[DFT-PBEsol] alpha-SnS, -3.6% biaxial strain parallel to (010), zero out-of-plane strain (remark: doubtful: it relaxed to a cell whose proportions differ from the given one's by over 8%): energy difference ΔE with respect to the unstrained lattice = 20.06 meV atom⁻¹, average in-plane stress (tensile positive) = -4.051 GPa
[PET-OMat-S (machine-learned potential)] cubic TiS2 (Fd-3m), +4.5% shear strain between [110] and [001]: energy difference ΔE with respect to the unstrained lattice = 4.100 meV atom⁻¹, shearing stress (τ) = 1.483 GPa